Simulation summary

## Pd5Sn (C2/m)
GGA-PBEsol results
wavenumber of the lowest-lying optical phonon at the Brillouin zone centre (negative if imaginary): 85.06 cm⁻¹

## Ir2SnPb3 (Pn-3m), +4.5% shear strain between [001] and [110]
r²SCAN results
wavenumber of the lowest-lying optical phonon at the Brillouin zone centre (negative if imaginary): 40.41 cm⁻¹

## monoclinic Pd3Ti2 (C2/m, #12)
r²SCAN results
wavenumber of the lowest-lying optical phonon at the Brillouin zone centre (negative if imaginary): 117.7 cm⁻¹

## orthorhombic ordered Ta0.75Nb0.25W1.5Mo0.5 (Immm, #71)
r²SCAN results
wavenumber of the lowest-lying optical phonon at the Brillouin zone centre (negative if imaginary): 130.5 cm⁻¹